Calculated properties

crystal; symmetry; method; absorptive part ε2 of the interband dielectric function averaged from 800 to 2500 nm
tetragonal HfNb2Si2; #127; DFT-r2SCAN; 38